With PBEsol, we obtain for diffusion of the Si vacancy along the coincidence interface of tetragonal WSi2(110) with Ti-terminated TiN(111) (matched at 4:9 surface cells, rotated by 0.2°, TiN strained by 1.2% and 0.4%) (remark: the same calculation in r2SCAN missed its lab check; an idealized interface) an E_segr vs the same defect in bulk WSi2 (<0 = bound) of -0.56 eV.